DFT results

C5 Nb4 V1 (R-3m, no. 166), (11-20) in-plane biaxial strain of +2%, no out-of-plane cell relaxation
functional: BLYP
calculated band gap: 0.00 eV